Calculated properties

We ran PBE0-D3(BJ)//ωB97X-D3(BJ) on the gas-phase electron–RhO(OH)2 collision process yielding the Rh(OH)2⁺ fragment ion, a neutral O atom and 2 free electrons (remark: not checked against measurements; a ground state's spin is unsure) and found that its thermodynamic threshold (T = 0 K) is 12.92 eV.
We ran r2SCAN on HSE06 geometries on a vacancy of O in α-Al2O3 [R-3c] (charge +1, spin 1/2, about C2 symmetry, nucleus: Al with 5 O at 1.79 to 1.96 Å, 2.94 Å from the atom with the most spin, mean of 2 alike) and found that its quadrupole coupling constant CQ(²⁷Al) is 4.83 MHz and its Voronoi atomic spin population ρ is 0.107 electrons.
We ran DFT (r2SCAN) on the complex formed by an interstitial N atom and a Si substitutional on Hf in monoclinic HfO2 [P2_1/c, monoclinic] (charge +3, C1 symmetry, atom: the defect's Si, with 4 O and 1 N as neighbours) and found that its on-site IFC along the stiffest principal axis (rest of the lattice fixed) is 40.3 eV/Å², its on-site force constant along the intermediate principal axis (all other atoms fixed) is 28.4 eV/Å² and its self-force constant along the softest principal axis with the rest of the lattice frozen is 25.4 eV/Å².
When the reaction SiF2N(CH3)2* → N(CH3)2* + SiF2* on Si-terminated C54-TiSi2(111) is calculated with rev-vdW-DF2 (remark: not checked against measurements), the ΔE of reaction with adsorbates at infinite separation is 0.55 eV.
When a surface Al atom (bonded to 3 N, and to C of the adsorbate; 0.1 Å above the adsorbate-free surface's top heavy atom; one of 2 alike) beside reacted InMe3 (split into CH3In (on N) and 2 × CH3 (on Al)) on clean AlN(10-10) slab (adsorbed at an areal density of 1.08/nm²) is calculated with r2SCAN+rVV10 (remark: other products may be lower), the smallest bond length d(Al–N) is 1.89 angstrom, the largest bond length d(Al–N) is 1.92 angstrom and the surface–adsorbate Al–C bond length is 2.01 angstrom.
We ran RPBE on vacancy-assisted diffusion of substitutional Mn on Cu sites in Cu [Fm-3m, cubic] (path: the lowest for long-range travel) (remark: a rival form or path lies close; the same calculation in PBEsol missed its lab check) and found that its ΔP_min, lowest principal value of the transition-state elastic dipole tensor less the orientational average of the ground-state one (P > 0 for expansion) is -0.7 eV, its intermediate principal value of the saddle-point elastic dipole tensor relative to the orientation-averaged ground state (positive = expansive) is -0.1 eV and its maximum eigenvalue of the elastic dipole difference P_saddle − ⟨Pgs⟩, with ⟨ ⟩ the average over orientations (positive = expansive) is 5.1 eV.
We ran HSE06-D3(BJ)//r2SCAN+rVV10 with a ωB97M-V cluster correction on the reaction SnCl4(g) → SnCl3* + Cl* (dissociative adsorption) at the two atoms of the upper terrace's last dimer (bare Si and bare Si) on 2×1-reconstructed Si(001) with rebonded SB steps, otherwise H-terminated (surface supercell of 4.73 nm²) (remark: not checked against measurements; a bare dimer is flat rather than buckled in some state) and found that its reaction energy from separated reactants to product is -3.36 eV.
We ran PBE0-D3(BJ)//ωB97X-D3(BJ) on gaseous Ti(iPr)(OMe)3 (name: isopropyltrimethoxotitanium) (remark: not checked against measurements) and found that its IE_v is 7.98 eV, its adiabatic ionization potential is 7.15 eV, its adiabatic electron affinity EA_ad is 0.26 eV and its vertical detachment energy of the anion is 1.03 eV.
We ran LAK on r2SCAN geometries on a Ga atom (bonded to 4 O; 3.02 Å from the defect) at an O vacancy (charge 0; the missing O was bonded to 2 In and 1 Ga; nearest metals Ga at 1.6 Å, In at 1.9 Å, In at 2.4 Å, Ga at 3.0 Å and Ga at 3.4 Å) in a-In-Ga-O (cation ratio In:Ga = 1:2) (remark: such values missed their lab check; a learned potential made the glass) and found that its ⁷¹Ga C_Q is -14.6 MHz.
We ran transition-state theory on HSE06-D3(BJ)//r2SCAN+rVV10 on H2 adsorbed on a full inhibitor layer of methanesulfonic acid (bound by MeSO3H + OH* → CH3SO3* + H2O; 3.4 per nm²) on non-crystalline SiO2 with 4.1 surface OH groups per square nanometer (supercell area of 1.45 nm²) (remark: r2SCAN+rVV10 missed its lab check on layers' densities and losses; one patch of a glass that a learned potential made; the slab has a lower form) and found that its Arrhenius parameter Ea of molecular desorption at 250 °C is 0.03 eV, its log10 of the molecular desorption rate constant in s⁻¹ at 150 °C is 12.4, its log10 of the molecular desorption rate constant in s⁻¹ at 250 °C is 12.5, its log10 of the molecular desorption rate constant in s⁻¹ at 350 °C is 12.5 and its log10 of the molecular desorption rate constant in s⁻¹ at 450 °C is 12.5.
We ran r2SCAN+rVV10 on the reaction EtOH → OEt* + H* (by O-H scission; EtOH = ethanol) on clean Co(0001) surface (supercell area of 0.84 nm²) (remark: this method missed its lab check on barriers) and found that its reaction barrier from the adsorbed state is 0.93 eV and its ΔE‡ relative to the separated reactants is 0.15 eV.
We ran r2SCAN+rVV10 on Pt 6-atom cluster on the bare (001) face of tetragonal W2N (β-Mo2N-type) (most stable configuration found, no reaction with the surface) (remark: this method missed its lab check; rests on an intact structure that is metastable against reacting with the surface; the program warned about an electronic state; the slab's magnetism may be an artefact; a cluster changed between flat and heaped in this method; the surface is metastable, as it has a lower form) and found that its energy per atom to break the cluster up completely into isolated adatoms on the surface is 0.02 eV, its dissociation energy for loss of one atom as an isolated adatom is 0.25 eV, its per-atom energy with the bulk metal as zero is -0.50 eV, its E_bind per atom, free-atom reference (positive = stable) is 6.61 eV, its fragmentation energy into adsorbed clusters of 4 and 2 atoms is 2.08 eV and its fragmentation energy into adsorbed clusters of 3 and 3 atoms is 1.78 eV.
When adsorbed CH2CCHC(CH2)O on Ni–Si-terminated NiSi(010) (lattice constants ordered b < a < c) is calculated with RPBE//rev-vdW-DF2 (remark: the same calculation in rev-vdW-DF2 missed its lab check), the E_form (ref. CH4(g), H2O(g), H2(g)) is 6.10 eV.
When Sr2Rh5B4 [Fmmm, orthorhombic] (crystal structure from r²SCAN, cell edges a, b, c in order of increasing length) is calculated with r2SCAN + Boltzmann transport with a constant mean free path (remark: not checked against measurements), the three-axis-averaged transverse orbital Δρ/ρ(0) at Bℓ = 100 T nm (ℓ the mean free path) is 1.6 %, the three-axis-averaged transverse orbital Δρ/ρ(0) at Bℓ = 1000 T nm (ℓ the mean free path) is 43 %, the longitudinal orbital magnetoresistance Δρ/ρ at Bℓ = 100 T nm, averaged over three axes is 0.68 % and the longitudinal orbital magnetoresistance Δρ/ρ at Bℓ = 1000 T nm, averaged over three axes is 18 %.
When Nb2InC MAX phase [P6_3/mmc, hexagonal] (relaxed using the r2SCAN functional) is calculated with HSE06 + Boltzmann transport with a constant mean free path (remark: the same calculation in r2SCAN missed its lab check), the weak-field ordinary Hall coefficient at 295 K with the magnetic field along the a axis is -1.44 ×10⁻¹⁰ m³/C, the RH (ordinary, B → 0, B ∥ c, T = 295 K, negative if electron-like) is -0.101 ×10⁻¹⁰ m³/C and the 295 K ordinary Hall coeff. (low field, avg. over directions, − for electrons, + for holes) is -0.991 ×10⁻¹⁰ m³/C.
We ran r2SCAN molecular dynamics on one impact of a neutral 6.8 eV Xe atom on clean Pt(111) surface (incident angle 45° (0° = normal), undeflected path 1.17 Å from one Pt and 1.94 Å from a second, both in the topmost layer, sample at 0 K) (remark: one trajectory, not a mean) and found that its depth of the lowest point of the Xe trajectory below the topmost target atom (negative above it) is -1.86 angstrom, its minimum projectile–Pt distance along the trajectory is 2.17 angstrom and its highest recoil energy among the slab's platinum atoms is 1.66 eV.
We ran ωB97X-D3(BJ) on the gas-phase reaction HfI4 + Si(OOH)(OSiH3)3 → Hf(OOSi(OSiH3)3)I3 + HI (second reactant: a molecular model of a hydroperoxide; surface modeled: silica) (remark: another of the model's groups binds in the highest saddle, which may lie too low) and found that its entropy of the singlet transition state relative to the separated reactants at 298 K and 1 bar is -206.0 J/(mol K) and its ZPVE term in the enthalpy barrier for the singlet channel with respect to infinitely separated reactants is -12.7 kJ mol⁻¹.
We ran detailed balance with unit sticking on optB88-vdW//rev-vdW-DF2 on atomic Cl adsorbed on W(110) (remark: the same calculation in rev-vdW-DF2 missed its lab check on binding energies) and found that its log₁₀ of the desorption rate coefficient in s⁻¹ at 200 °C is -29.6, its log₁₀ of the desorption rate coefficient in s⁻¹ at 300 °C is -21.9 and its log₁₀ of the desorption rate coefficient in s⁻¹ at 400 °C is -16.5.
We ran PBEsol on HSE06 geometries on the Si vacancy in 4H-SiC (4H polytype, charge -3, spin 1/2, on the quasi-cubic site of Si, about Cs symmetry, nucleus: C with 4 Si at 1.87 to 1.91 Å, 3.15 Å from the atom with the most spin) (remark: a mean over unlike nuclei or directions) and found that its Voronoi atomic spin population ρ is 0.023 electrons.
When the reaction Ru(acac)3* + H* → Ru(acac)2* + Hacac* on Ru(0001) (Hacac: acetylacetone (enol), acac: acetylacetonate) is calculated with r2SCAN+rVV10//rev-vdW-DF2 (remark: this method puts whole depositions too far uphill; an adsorbed state has a lower form, perhaps behind a barrier), the ΔE of reaction with adsorbates at infinite separation is -1.38 eV.
We ran PBE0-D3(BJ)//ωB97X-D3(BJ) on gaseous SnCl2(OH)2 (name: dichlorodihydroxotin) (remark: not checked against measurements) and found that its IE_v is 11.44 eV, its adiabatic ionization potential is 10.68 eV, its EA_v is 0.78 eV, its adiabatic electron affinity EA_ad is 2.02 eV and its vertical detachment energy of the anion is 3.49 eV.
When silicon oxidation by aqueous H2O2 in the cluster approximation (Si-Si bond of SiH2(OH)-SiH(SiH3)2) (multistep oxidation in 1 M etchant with 3 extra explicit solvent waters) is calculated with LC-ωPBE-D3(BJ)/SMD//B3LYP-D4 (remark: this method missed its lab check; the change with temperature is unreliable), the log10(k_Eyring/s⁻¹) per bond at 80 °C with 1 mol/L etchant is -5.5.
When the substitutional-interstitial Mo-O pair (Mo on the Al site) in CuAl2 [I4/mcm, tetragonal] (θ phase, 96-atom host supercell) is calculated with PBEsol on rescaled r2SCAN geometries (remark: not checked against measurements; the interaction reaches far, so further shells and periodic images may matter; only an order of magnitude, with no vibrational entropy), the log10 of the equilibrium association constant K = [XY]/([X][Y]) in dilute solution at 100 °C (pair and free-solute concentrations per host atom) is 3.4 and the log10 of the equilibrium association constant K = [XY]/([X][Y]) in dilute solution at 400 °C (pair and free-solute concentrations per host atom) is 2.2.
We ran DFT (r2SCAN) on an O atom (bonded to 2 Ga and 2 Zn; 3.36 Å from the defect) at an O vacancy holding two H (charge 0; as two H on metals; the missing O was bonded to 1 Ga and 3 Zn; nearest metals Zn at 1.6 Å, Ga at 1.9 Å, Zn at 1.9 Å, Zn at 3.0 Å and Zn at 3.2 Å) in a-Ga-Zn-O (cation ratio Ga:Zn = 1:2) (remark: not checked against measurements; a learned potential made the glass; with the core hole its sign may differ) and found that its O 1s BE shift (initial state only) vs. mean O BE of the defect-free film is -0.02 eV and its initial-state ΔBE(O 1s) vs. the same atom without the defect is -0.03 eV.